1. yttrium bismuth hafnium oxide Y6Bi17HfO36 [#1]: r²SCAN crystallographic density Dx 7.79 g/cm3, signed distance to the hull of all other phases (positive above) 99 meV atom⁻¹, atomisation energy per atom 4.84 eV per atom
2. CdGa2GeN4 [#121]: r²SCAN crystallographic density Dx 6.48 g/cm3, signed distance to the hull of all other phases (positive above) 47 meV atom⁻¹, atomisation energy per atom 4.06 eV per atom
3. Cu2GeTe3 [#9]: r2SCAN+rVV10 crystallographic density Dx 6.11 g/cm3, signed distance to the hull of all other phases (positive above) 17 meV atom⁻¹, atomisation energy per atom 3.40 eV per atom; vs lab value: Cu2GeTe3 (tetragonal): density 6.13 g/cm³ (X-ray density from measured cell)
4. cadmium zinc oxide CdZn2O3 [#9]: r²SCAN crystallographic density Dx 6.15 g/cm3, signed distance to the hull of all other phases (positive above) 47 meV atom⁻¹, atomisation energy per atom 3.55 eV per atom
5. Ag2CdGeTe2Se2 [#5]: r²SCAN crystallographic density Dx 5.80 g/cm3, signed distance to the hull of all other phases (positive above) 21 meV atom⁻¹, atomisation energy per atom 2.82 eV per atom
6. monoclinic MoO2: r²SCAN crystallographic density Dx 6.47 g/cm3, atomisation energy per atom 5.88 eV per atom, D(EF) 0.16 per eV per atom; vs lab value: density 6.47 g/cm³ (distorted rutile), cohesive energy 5.9898 eV per atom (monoclinic, 0 K)
7. Pd: r2SCAN+rVV10 crystallographic density Dx 11.97 g/cm3, signed distance to the hull of all other phases (positive above) 0 meV atom⁻¹, atomisation energy per atom 4.45 eV per atom, D(EF) 1.36 per eV per atom; vs lab value: density 12 g/cm³ (at STP), cohesive energy 3.936 eV per atom (fcc)
8. Zr2CoCuSn2 [P-4m2]: r²SCAN crystallographic density Dx 7.75 g/cm3, signed distance to the hull of all other phases (positive above) -79 meV atom⁻¹, atomisation energy per atom 4.95 eV per atom